[TPSS] tetragonal Hf₂Cd [I4/mmm], in the Ti₂Cd lattice: density of states within about 0.2 eV of the Fermi level = 0.616 states/eV per atom, mean Fermi velocity = 4.214 10⁵ m/s
[GGA-PBE] rhombohedral SnGe₇ [R3m]: density of states within about 0.2 eV of the Fermi level = 0.060 states/eV per atom
[DFT-LDA] rhombohedral InPbTe [R3̄m]: density of states within about 0.2 eV of the Fermi level = 0.130 states/eV per atom
[r²SCAN] orthorhombic W₃Ta₃PtAg [Pmmm]: density of states within about 0.2 eV of the Fermi level = 0.770 states/eV per atom, shear modulus (Hill average) = 77.21 GPa, Young's modulus (Hill average) = 210.1 GPa, Poisson's ratio (Hill average) = 0.360, longitudinal speed of sound in a polycrystal = 4.499 km/s, transverse speed of sound in a polycrystal = 2.102 km/s
[GGA-PBE] monoclinic Pd₃NiGe₄ [Pm], external pressure of 2.5 GPa: density of states within about 0.2 eV of the Fermi level = 0.304 states/eV per atom
[GGA-PBE] trigonal In₂CO [P3m1]: density of states within about 0.2 eV of the Fermi level = 0.199 states/eV per atom, mean Fermi velocity = 4.035 10⁵ m/s
[r²SCAN] rhombohedral In₄AlN₂Sb₃ [R3m] (remark: doubtful): density of states within about 0.2 eV of the Fermi level = 0.161 states/eV per atom
[GGA-PBEsol] monoclinic Ti₃MoSi₃Ge [Pm]: density of states within about 0.2 eV of the Fermi level = 0.582 states/eV per atom
[DFT-LDA] antifluorite magnesium plumbide (remark: doubtful): density of states within about 0.2 eV of the Fermi level = 0.075 states/eV per atom
[GGA-PBE] aluminum (Al), +1% [111] uniaxial strain: density of states within about 0.2 eV of the Fermi level = 0.397 states/eV per atom, mean Fermi velocity = 15.18 10⁵ m/s, energy relative to the unstrained cell = 0.039 meV/atom, uniaxial stress, positive in tension = 0.641 GPa
[RPBE] cubic Ni₃RhAl₄ [Im3̄m]: density of states within about 0.2 eV of the Fermi level = 0.554 states/eV per atom
[r²SCAN] hexagonal Ba₃P [P6₃/mcm]: density of states within about 0.2 eV of the Fermi level = 0.923 states/eV per atom